DFT results

compound  symmetry  theory  electronic density of states near the Fermi level (within about 0.4 eV) [states/eV per atom]  G$_{VRH}$ [GPa]  isotropic Young's modulus in the Voigt–Reuss–Hill (VRH) scheme [GPa]  isotropic Poisson ratio (VRH)  longitudinal wave speed c$_{L}$ in a polycrystal [km/s]  polycrystalline shear wave velocity [km/s]
monoclinic Sc$_{4}$SbTeSe$_{2}$  P2/m  r2SCAN  0.532  44.33  111.4  0.257  5.034  2.880